rev-vdW-DF2 run on LaPd8Cu4 [C2/m], neutral palladium-on-copper antisite (Pd_Cu), 26-atom supercell finished: density of states within about 0.4 eV of the Fermi level = 0.864 states/eV per atom